cesium gold iodide Cs2AuI (space group R-3m)
functional: vdW-DF2
mean electron mass: 0.40 m_e

Ti4CuZn intermetallic (space group P4/mmm)
functional: HSE06
volume: 15.7 Å³/atom

KMgPCl6 (space group P312)
functional: PBEsol
remark: doubtful: two programs disagree under PBEsol
static permittivity: 17.1

MoNi2Al3 intermetallic (space group P4/mmm)
functional: PBEsol
volume: 12.8 Å³/atom

tetragonal YC2 (space group I4/mmm), +2% biaxial strain in the (001) plane
functional: PET-OMat-S (machine-learned potential)
lowest optical phonon at the zone centre (negative if imaginary): 284.9 cm⁻¹

ordered In0.2Ga0.8As0.4P0.6 (space group R3m)
functional: r2SCAN
volume: 22.3 Å³/atom

ordered Ti0.5Hf0.5S0.5Se1.5 (space group P3m1)
functional: r2SCAN+rVV10
density: 5.959 g/cm³
mean distance to the nearest neighbour: 2.569 Å
lattice constant a: 3.624 Å
lattice constant c: 12.13 Å
mean distance from the Hf site to its 6 nearest neighbours: 2.591 Å

NbNiSi (space group P4/nmm)
functional: r2SCAN
lattice constant a: 3.550 Å
lattice constant c: 6.415 Å
density: 7.380 g/cm³
mean distance to the nearest neighbour: 2.414 Å
mean distance from Si to its 4 nearest neighbours: 2.297 Å